DFT results

r2SCAN+U shifted to the HSE06 gap run on monoclinic FeGa2(PO4)3 [#5] finished: photon energy hν at the 1 per micron onset of direct absorption = 4.52 eV, calculated onset energy in excess of the band gap E_g = 0.00 eV, photon energy hν at the 10 per micron onset of direct absorption = 4.76 eV, absorption coefficient at 589 nm from direct transitions = 0.00 per μm, ideal PCE at 0.5 μm absorber thickness (direct transitions only) = 0.0 %